diffusion of the Si vacancy along the coincidence interface of B20 CoSi(001) with O-terminated α-quartz SiO2(0001) (commensurate 8:7 interface supercell, rotated 0°, SiO2 strained 2.9%/1.8%) was studied in GGA-PBEsol (remark: the same calculation in r2SCAN missed its lab check; an idealized interface; the host has moments that may be an artifact; not relaxed in its magnetic state; the interface was relaxed in a higher electronic state), where its defect segregation energy with respect to bulk CoSi (negative = bound) equals -1.50 eV.